First-principles data

BH2F* → BH2* + F* on Rh(211) by harmonic transition-state theory on r²SCAN+rVV10//rev-vdW-DF2 (remark: the same calculation in rev-vdW-DF2 missed its lab check on barriers; only an estimate, as no saddle converged; the slab's lower magnetic state isn't used) -> log₁₀ of the forward rate constant k_f (s⁻¹) at 200 °C -9.6, log₁₀ of the forward rate constant k_f (s⁻¹) at 300 °C -5.6, log₁₀ of the forward rate constant k_f (s⁻¹) at 400 °C -2.8, log10(k_rev/s⁻¹) at 300 °C, per site at unit coverages -2.2, log10 of the probability of reaction per surface impingement from the gas at 300 °C -0.5
reaction step from MoO2F2* and AlH3* to AlH3F* and MoO2F* on the Mo(110) facet by harmonic transition-state theory on r²SCAN+rVV10//rev-vdW-DF2 (remark: the same calculation in rev-vdW-DF2 missed its lab check on barriers; a much lower path may exist; DFT didn't follow the whole path; a reactant or product has no intact minimum) -> log10 of the forward rate coefficient in s⁻¹ per surface site at 200 °C, for unit coverages of the reactants -0.2, log10 of the forward rate coefficient in s⁻¹ per surface site at 300 °C, for unit coverages of the reactants 2.0, log10 of the forward rate coefficient in s⁻¹ per surface site at 400 °C, for unit coverages of the reactants 3.6
Ti(NH2)Cl3(a) → Ti(NH)Cl3(a) + H(a) on TiN(100)-N/Ti by harmonic transition-state theory on r²SCAN+rVV10//rev-vdW-DF2 (remark: the same calculation in rev-vdW-DF2 missed its lab check on barriers) -> log₁₀ of the forward rate constant k_f (s⁻¹) at 200 °C -0.8, log₁₀ of the forward rate constant k_f (s⁻¹) at 300 °C 1.6, log₁₀ of the forward rate constant k_f (s⁻¹) at 400 °C 3.3, log10(k_rev/s⁻¹) at 300 °C, per site at unit coverages 6.2
reaction Ru(CH2CHCHCH2)(PhEt)* → Ru(CH2CHCHCH)(PhEt)* + H* on Ru(0001) precovered with 1.3 PhEt per nm², 1.59 nm² cell, PhEt: ethylbenzene by harmonic transition-state theory on RPBE//rev-vdW-DF2 (remark: may be too fast, as any rise to the separated fragments isn't counted; the reactant is unbound in this method, so this means little) -> log₁₀ of the forward rate constant k_f (s⁻¹) at 200 °C 7.5, log₁₀ of the forward rate constant k_f (s⁻¹) at 300 °C 8.4, log₁₀ of the forward rate constant k_f (s⁻¹) at 400 °C 9.0
the reaction RhCl(CO)2* + AlCl2* → Rh(CO)2* + AlCl3* on Al/Rh-terminated RhAl(110) by harmonic transition-state theory on optB88-vdW//rev-vdW-DF2 (remark: the same calculation in rev-vdW-DF2 missed its lab check on barriers; close to its periodic image, so may depend on the cell's size; the saddle is only one stage's, and another may be higher; DFT didn't follow the whole path) -> log10 of the forward rate coefficient in s⁻¹ per surface site at 200 °C, for unit coverages of the reactants 13.0, log10 of the forward rate coefficient in s⁻¹ per surface site at 300 °C, for unit coverages of the reactants 12.8, log10 of the forward rate coefficient in s⁻¹ per surface site at 400 °C, for unit coverages of the reactants 12.6, log10(k_rev/s⁻¹) at 300 °C, per site at unit coverages 7.4
the reaction AlCl2F* → AlClF* + Cl* on Al/Ir-terminated IrAl(110) by harmonic transition-state theory on RPBE//rev-vdW-DF2 -> log₁₀ of the forward rate constant k_f (s⁻¹) at 200 °C 8.2, log₁₀ of the forward rate constant k_f (s⁻¹) at 300 °C 8.9, log₁₀ of the forward rate constant k_f (s⁻¹) at 400 °C 9.5, log10(k_rev/s⁻¹) at 300 °C, per site at unit coverages 8.9, log10 of the probability of reaction per surface impingement from the gas at 300 °C 0.0
Ti(C6H6)2* → Ti(C6H6)* + C6H6* on the Si-terminated TiSi(210) surface (b < c < a) by harmonic transition-state theory on optB88-vdW//rev-vdW-DF2 (remark: the same calculation in rev-vdW-DF2 missed its lab check on barriers; DFT didn't follow the whole path) -> log₁₀ of the forward rate constant k_f (s⁻¹) at 200 °C 6.5, log₁₀ of the forward rate constant k_f (s⁻¹) at 300 °C 7.5, log₁₀ of the forward rate constant k_f (s⁻¹) at 400 °C 8.1, log10(k_rev/s⁻¹) at 300 °C, per site at unit coverages 0.6, log10 of the probability of reaction per surface impingement from the gas at 300 °C -0.3
surface reaction Al(CH3CH(CH2)CH3)(ads) → Al(ads) + CH3CH(CH2)CH3(ads) on RuAl(100) with Al termination by harmonic transition-state theory on RPBE//rev-vdW-DF2 -> log₁₀ of the forward rate constant k_f (s⁻¹) at 200 °C 10.1, log₁₀ of the forward rate constant k_f (s⁻¹) at 300 °C 10.5, log₁₀ of the forward rate constant k_f (s⁻¹) at 400 °C 10.8, log10(k_rev/s⁻¹) at 300 °C, per site at unit coverages 7.5
the reaction Ni(PF3)2* → Ni(PF3)* + PF3* on Ni/Si-terminated NiSi(111) by harmonic transition-state theory on optB88-vdW//rev-vdW-DF2 (remark: the same calculation in rev-vdW-DF2 missed its lab check on barriers) -> log₁₀ of the forward rate constant k_f (s⁻¹) at 200 °C 9.0, log₁₀ of the forward rate constant k_f (s⁻¹) at 300 °C 9.7, log₁₀ of the forward rate constant k_f (s⁻¹) at 400 °C 10.2, log10(k_rev/s⁻¹) at 300 °C, per site at unit coverages 5.9
reaction Ni(Me-amd)* → Ni* + Me-amd* on Si-terminated NiSi2(111), Me-amd: N,N'-dimethylacetamidinate by harmonic transition-state theory on r²SCAN+rVV10//rev-vdW-DF2 (remark: the same calculation in rev-vdW-DF2 missed its lab check on barriers; a much lower path may exist) -> log₁₀ of the forward rate constant k_f (s⁻¹) at 200 °C -0.9, log₁₀ of the forward rate constant k_f (s⁻¹) at 300 °C 1.5, log₁₀ of the forward rate constant k_f (s⁻¹) at 400 °C 3.2, log10(k_rev/s⁻¹) at 300 °C, per site at unit coverages 5.3
the reaction CH2NH* → CH2* + NH* on Si-terminated C49-TiSi2(021) (axes a < c < b) by harmonic transition-state theory on RPBE//rev-vdW-DF2 (remark: the surface itself rearranges) -> log₁₀ of the forward rate constant k_f (s⁻¹) at 200 °C 4.8, log₁₀ of the forward rate constant k_f (s⁻¹) at 300 °C 6.4, log₁₀ of the forward rate constant k_f (s⁻¹) at 400 °C 7.5
SiClCH2CHCH2 dissociation into CH2CHCH2 and SiCl on the Si-terminated (011) surface of IrSi (lattice axes b < a < c) by harmonic transition-state theory on r²SCAN+rVV10//rev-vdW-DF2 (remark: the same calculation in rev-vdW-DF2 missed its lab check on barriers; no saddle was found on the path) -> log₁₀ of the forward rate constant k_f (s⁻¹) at 200 °C 2.2, log₁₀ of the forward rate constant k_f (s⁻¹) at 300 °C 4.6, log₁₀ of the forward rate constant k_f (s⁻¹) at 400 °C 6.3, log10(k_rev/s⁻¹) at 300 °C, per site at unit coverages 6.5
the reaction Hf(N(CH3)2)(NH3)* → Hf(HN(CH3)2)(NH2)* on Hf/N-terminated HfN(100) by harmonic transition-state theory on optB88-vdW//rev-vdW-DF2 (remark: the same calculation in rev-vdW-DF2 missed its lab check on barriers; the program warned about an electronic state; further bonds break past the saddle) -> log₁₀ of the forward rate constant k_f (s⁻¹) at 200 °C 1.4, log₁₀ of the forward rate constant k_f (s⁻¹) at 300 °C 3.2, log₁₀ of the forward rate constant k_f (s⁻¹) at 400 °C 4.5, decadic logarithm of the backward rate coefficient in s⁻¹ at 300 °C 3.0
reaction Ti(C2H5)CpCl2* + H* → TiCpCl2* + C2H6* on Al-terminated Al3Ti(110) by harmonic transition-state theory on r²SCAN+rVV10//rev-vdW-DF2 (remark: the same calculation in rev-vdW-DF2 missed its lab check on barriers; a bond is so stretched that an adsorbate may be little more than its pieces; the barrier may be far too high, as the path may not begin at the reactant's lowest pose; the path may not begin at the reactant's pose) -> log10 of the forward rate coefficient in s⁻¹ per surface site at 200 °C, for unit coverages of the reactants 2.1, log10 of the forward rate coefficient in s⁻¹ per surface site at 300 °C, for unit coverages of the reactants 4.0, log10 of the forward rate coefficient in s⁻¹ per surface site at 400 °C, for unit coverages of the reactants 5.4
Pt(CH3)3* dissociation into Pt(CH3)2* and CH3* on Pt(111) by harmonic transition-state theory on rev-vdW-DF2 (remark: this method missed its lab check on barriers) -> log₁₀ of the forward rate constant k_f (s⁻¹) at 200 °C 6.1, log₁₀ of the forward rate constant k_f (s⁻¹) at 300 °C 7.2, log₁₀ of the forward rate constant k_f (s⁻¹) at 400 °C 8.0, log10(k_rev/s⁻¹) at 300 °C, per site at unit coverages 4.1
the reaction CH3CCHCCH3* → CH3CCHCCH2* + H* on Al/Sc-terminated Al3Sc(111) by harmonic transition-state theory on RPBE//rev-vdW-DF2 -> log₁₀ of the forward rate constant k_f (s⁻¹) at 200 °C 3.2, log₁₀ of the forward rate constant k_f (s⁻¹) at 300 °C 4.9, log₁₀ of the forward rate constant k_f (s⁻¹) at 400 °C 6.1, log10(k_rev/s⁻¹) at 300 °C, per site at unit coverages 8.6
the reaction W(CO)* → W* + CO* on W(110) by harmonic transition-state theory on optB88-vdW//rev-vdW-DF2 (remark: the same calculation in rev-vdW-DF2 missed its lab check on barriers) -> log₁₀ of the forward rate constant k_f (s⁻¹) at 200 °C 11.8, log₁₀ of the forward rate constant k_f (s⁻¹) at 300 °C 12.0, log₁₀ of the forward rate constant k_f (s⁻¹) at 400 °C 12.2, log10(k_rev/s⁻¹) at 300 °C, per site at unit coverages 12.5
the reaction CH2NH2* → CH2* + NH2* on Si-terminated NbSi2(10-12) by harmonic transition-state theory on rev-vdW-DF2 (remark: this method missed its lab check on barriers) -> log₁₀ of the forward rate constant k_f (s⁻¹) at 200 °C 0.9, log₁₀ of the forward rate constant k_f (s⁻¹) at 300 °C 3.2, log₁₀ of the forward rate constant k_f (s⁻¹) at 400 °C 4.8, log10(k_rev/s⁻¹) at 300 °C, per site at unit coverages -6.1
the reaction Ni(acac)2* → Ni(CH3C(O)CC(CH3)O)(acac)* + H* on Al/Ni-terminated NiAl(110) precovered with 21.9 Ni per nm², 1.64 nm² cell, acac: acetylacetonate by harmonic transition-state theory on rev-vdW-DF2 (remark: this method missed its lab check on clean surfaces' barriers; the program warned about an electronic state; the surface itself rearranges; may be too fast, as any rise to the separated fragments isn't counted) -> log₁₀ of the forward rate constant k_f (s⁻¹) at 200 °C 0.6, log₁₀ of the forward rate constant k_f (s⁻¹) at 300 °C 2.7, log₁₀ of the forward rate constant k_f (s⁻¹) at 400 °C 4.2
the reaction Co(Me-amd)* → Co(CH3NC(CH2)NCH3)* + H* on Si-terminated CoSi2(111), Me-amd: N,N'-dimethylacetamidinate by harmonic transition-state theory on optB88-vdW//rev-vdW-DF2 (remark: the same calculation in rev-vdW-DF2 missed its lab check on barriers) -> log₁₀ of the forward rate constant k_f (s⁻¹) at 200 °C -5.1, log₁₀ of the forward rate constant k_f (s⁻¹) at 300 °C -2.2, log₁₀ of the forward rate constant k_f (s⁻¹) at 400 °C -0.1, log10(k_rev/s⁻¹) at 300 °C, per site at unit coverages 6.3
elementary step *SiH → *H + *Si on Ir(111) by harmonic transition-state theory on RPBE//rev-vdW-DF2 (remark: the saddle is mainly another motion than the bond's breaking) -> log₁₀ of the forward rate constant k_f (s⁻¹) at 200 °C 5.4, log₁₀ of the forward rate constant k_f (s⁻¹) at 300 °C 6.8, log₁₀ of the forward rate constant k_f (s⁻¹) at 400 °C 7.7, log10(k_rev/s⁻¹) at 300 °C, per site at unit coverages 7.4
reaction CH3C(CH2)CH2* → tmm* + H* on Si-terminated tetragonal WSi2(112), tmm: trimethylenemethane by harmonic transition-state theory on optB88-vdW//rev-vdW-DF2 (remark: the same calculation in rev-vdW-DF2 missed its lab check on barriers) -> log₁₀ of the forward rate constant k_f (s⁻¹) at 200 °C 4.0, log₁₀ of the forward rate constant k_f (s⁻¹) at 300 °C 5.6, log₁₀ of the forward rate constant k_f (s⁻¹) at 400 °C 6.7, log10(k_rev/s⁻¹) at 300 °C, per site at unit coverages 2.2
surface reaction cyclo[C(CH2CH3)(SiH2)CHCHCHCH](ads) → EtCp(ads) + SiH2(ads) on Ru/Si-terminated RuSi(110) (CsCl structure) by harmonic transition-state theory on rev-vdW-DF2 (remark: this method missed its lab check on barriers) -> log₁₀ of the forward rate constant k_f (s⁻¹) at 200 °C 4.1, log₁₀ of the forward rate constant k_f (s⁻¹) at 300 °C 6.0, log₁₀ of the forward rate constant k_f (s⁻¹) at 400 °C 7.3, log10(k_rev/s⁻¹) at 300 °C, per site at unit coverages 7.7
the reaction Al(iPr-amd)(CH3)* → Al(iPr-amd)* + CH3* on Al/Co-terminated CoAl(110), iPr-amd: N,N'-diisopropylacetamidinate by harmonic transition-state theory on r²SCAN+rVV10//rev-vdW-DF2 (remark: the same calculation in rev-vdW-DF2 missed its lab check on barriers; no saddle, as the path falls straight to the products; the slab's lower magnetic state isn't used) -> log₁₀ of the forward rate constant k_f (s⁻¹) at 200 °C 12.5, log₁₀ of the forward rate constant k_f (s⁻¹) at 300 °C 12.6, log₁₀ of the forward rate constant k_f (s⁻¹) at 400 °C 12.6, log10(k_rev/s⁻¹) at 300 °C, per site at unit coverages 5.3